[r2SCAN ΔSCF on r2SCAN+rVV10 geometries] bare MgO(100), C atom (bonded to 3 H and N; one of 2 alike) of intact adsorbed HNMe2, coverage 0.71 per nm² (remark: not checked against measurements): core-level C 1s binding-energy shift (relative to C bonded to 3 H and N in gaseous HNMe2) = -0.50 eV, initial-state part of the C 1s shift (relative to C bonded to 3 H and N in gaseous HNMe2) = 0.57 eV, final-state (screening) part of the C 1s shift (relative to C bonded to 3 H and N in gaseous HNMe2) = -1.07 eV
[HSE06 ΔSCF on r2SCAN+rVV10 geometries] AlN(10-10), with one NH2 on each top Al and one H on each top N, C atom (in C3H9AlNO; bonded to 3 H and C; one of 2 alike) of the adsorbed product of the step N-AlMe(OiPr)* + NH3 → N-Al(NH2)(OiPr)* + CH4 (earlier: AlMe2(OiPr) monomer binds at N-H and loses Me as CH4), coverage 1.08 per nm² (remark: not checked against measurements; the product may have lower forms): C 1s binding energy shift relative to C bonded to 3 H and C in gas-phase AlMe2(OiPr) = -0.90 eV
[HSE06 ΔSCF on r2SCAN+rVV10 geometries] bare α-Al₂O₃ (0001) substrate, C atom (bonded to 3 H and Pt; one of 3 alike) of intact adsorbed Pt(MeCp)Me3, coverage 0.73 per nm² (remark: not checked against measurements): core-level C 1s binding-energy shift (relative to C bonded to 3 H and Pt in gaseous Pt(MeCp)Me3) = 0.15 eV
[HSE06 ΔSCF on r2SCAN+rVV10 geometries] amorphous HfO₂ surface at a coverage of 6.7 OH per nm², C atom (in C2F3O2; bonded to 3 F and C) of reacted CF3COOH (split into C2F3O2 (on Hf) and H (on O)), coverage 0.84 per nm² (remark: not checked against measurements; one small patch, and a learned potential made the glass; other products may be lower): C 1s CLS vs. the C site with 3 F and one C as bonded neighbors in gas-phase CF₃COOH = -1.73 eV
[r2SCAN ΔSCF on r2SCAN+rVV10 geometries] clean Ru(0001), C atom (bonded to H and 2 N, and to Ru of the surface) of intact adsorbed imidazole, coverage 0.99 per nm² (remark: not checked against measurements): core-level C 1s binding-energy shift (relative to C bonded to H and 2 N in gaseous imidazole, after adding the adsorbate-free surface's work function) = -1.03 eV, initial-state part of the C 1s shift (relative to C bonded to H and 2 N in gaseous imidazole, after adding the adsorbate-free surface's work function) = 2.32 eV, final-state (screening) part of the C 1s shift (relative to C bonded to H and 2 N in gaseous imidazole, after adding the adsorbate-free surface's work function) = -3.35 eV
[RPBE ΔSCF on r2SCAN+rVV10 geometries] clean W(110), C atom (bonded to 3 H and C; one of 2 alike) of intact adsorbed tricarbonyl(2,3-dimethylbutadiene)ruthenium, coverage 0.88 per nm² (remark: not checked against measurements; at best metastable, as a reacted form is lower; a charge-transfer final state, so the main line may lie higher): core-level C 1s binding-energy shift (relative to C bonded to 3 H and C in gaseous Ru(dmbd)(CO)3, after adding the adsorbate-free surface's work function) = -1.04 eV
[HSE06 ΔSCF on r2SCAN+rVV10 geometries] amorphous SiO2 with 4.1 OH per nm², C atom (in a molecule with no bond to the surface; bonded to 2 H, O and C; one of 4 alike) of intact adsorbed Si(OEt)4, coverage 0.69 per nm² (remark: not checked against measurements; one small patch, and a learned potential made the glass; the surface is metastable, as it has a lower form): core-level C 1s binding-energy shift (relative to C bonded to 2 H, O and C in gaseous Si(OEt)4) = 0.22 eV
[r2SCAN ΔSCF on r2SCAN+rVV10 geometries] clean InP(110), C atom (in C2H6N; bonded to 3 H and N; one of 2 alike) of the adsorbed product of the step Hf(NMe2)4 → Hf(NMe2)3* + NMe2*, coverage 0.68 per nm² (remark: not checked against measurements; the product may have lower forms): C 1s XPS chemical shift vs. C bonded to 3 H and one N in gaseous tetrakis(dimethylamido)hafnium = -1.38 eV, initial-state (IS) shift of the C 1s core-electron binding energy from that of C attached to 3 H and N in gaseous Hf[N(CH₃)₂]₄ = 0.15 eV, electronic relaxation contribution to the carbon 1s core-electron binding energy shift relative to C bound to 3 H and N in gas-phase Hf[N(CH3)2]4 = -1.53 eV
[PBEsol ΔSCF on r2SCAN+rVV10 geometries] clean Si-Co-Si trilayer-terminated CoSi₂(111), C atom (in C4CoO4; bonded to O and Co; C-O 1.14 Å, C-Co 1.78 Å; one of 4 alike) of reacted Co2(CO)8 (split into 2 × C4CoO4 (on Co and Si)), coverage 0.91 per nm² (remark: not checked against measurements; other products may be lower): C 1s XPS chemical shift with respect to C bound to O and 2 Co in gas-phase Co₂(CO)₈, aligned to the vacuum level by adding the adsorbate-free surface's work function = -1.56 eV
[PBEsol ΔSCF on r2SCAN+rVV10 geometries] clean Rh(111), C atom (bonded to 3 H and N; one of 6 alike) of intact adsorbed ZrCp(NMe2)3, coverage 1.01 per nm² (remark: not checked against measurements): C 1s CLS vs. C bonded to 3 H and N in gaseous tris(dimethylamido)cyclopentadienylzirconium(IV), aligned to the vacuum level by adding the adsorbate-free slab's work function = -0.28 eV
[PBEsol ΔSCF on r2SCAN geometries] 4H-carborundum, interstitial Mo, 4H polytype, charge 0, atom: C with 4 Si at 1.87 to 2.02 Å and 1 Mo at 2.31 Å, 2.3 Å from the defect (remark: such values missed their lab check): C 1s binding energy shift with respect to the corresponding site in the pristine bulk = 0.39 eV, C 1s core-level binding energy shift relative to the average over C sites in the perfect crystal = 0.41 eV
[PBEsol ΔSCF on r2SCAN+rVV10 geometries] amorphous InGaZnO4 with 6.9 OH per nm², C atom (in a molecule with no bond to the surface; bonded to 3 C and Ru; one of 2 alike) of intact adsorbed Ru(EtCp)2, coverage 0.86 per nm² (remark: not checked against measurements; one small patch, and a learned potential made the glass; the surface is metastable, as it has a lower form): core-level C 1s binding-energy shift (relative to C bonded to 3 C and Ru in gaseous Ru(EtCp)2) = -0.48 eV